Q: What does r2SCAN meta-GGA give for LaVO4 [P2_1/c, monoclinic]?
A: The magnetic moment per atom is 0.00 Bohr magnetons per atom.

Q: What does r2SCAN meta-GGA give for FeZrTe [F-43m]?
A: The magnetic moment per atom is 0.00 Bohr magnetons per atom.

Q: What does r2SCAN meta-GGA give for Cd3In2Si2P4S4 [P-4]?
A: The magnetic moment per atom is 0.00 Bohr magnetons per atom.

Q: What does r2SCAN meta-GGA give for Ga2OF4 [P-1, triclinic]?
A: The magnetic moment per atom is 0.00 Bohr magnetons per atom.

Q: What does r²SCAN+U give for Ca2CrNbO6 [P2_1/c, monoclinic]?
A: The magnetic moment per atom is 0.00 Bohr magnetons per atom.

Q: What does r²SCAN+rVV10 give for Ni2In-type SrF2?
A: The magnetic moment per atom is 0.00 Bohr magnetons per atom.

Task: estimate the r2SCAN meta-GGA result for NiAlSi [Cmce, orthorhombic].
Answer: magnetic moment per atom 0.00 Bohr magnetons per atom

Q: What does r²SCAN+U give for LiCu3Ti2O6 [P6_3/mcm, hexagonal]?
A: The magnetic moment per atom is 0.00 Bohr magnetons per atom.

Q: What does HSE06+D3 give for SiAsTe [Pnna, orthorhombic]?
A: The magnetic moment per atom is 0.00 Bohr magnetons per atom.

Q: What does r2SCAN meta-GGA give for YRe2AlC [Cmcm, orthorhombic]?
A: The magnetic moment per atom is 0.00 Bohr magnetons per atom.

Task: estimate the HSEsol result for AuSi2P3 [Imm2, orthorhombic].
Answer: magnetic moment per atom 0.00 Bohr magnetons per atom

Task: estimate the HSE06 hybrid DFT result for PtSn3O8 [Cmmm, orthorhombic].
Answer: magnetic moment per atom 0.00 Bohr magnetons per atom

Q: What does r2SCAN meta-GGA give for KLuMg6Se2S6 [P-3m1, trigonal]?
A: The magnetic moment per atom is 0.00 Bohr magnetons per atom.

Task: estimate the r²SCAN+U result for Cu3TiO4 [P2/m].
Answer: magnetic moment per atom 0.00 Bohr magnetons per atom

Task: estimate the r2SCAN meta-GGA result for TiSiO4 [Cmc2_1, orthorhombic].
Answer: magnetic moment per atom 0.00 Bohr magnetons per atom

Q: What does r2SCAN meta-GGA give for Tl2CdSnTe4 [I-42m, tetragonal]?
A: The magnetic moment per atom is 0.00 Bohr magnetons per atom.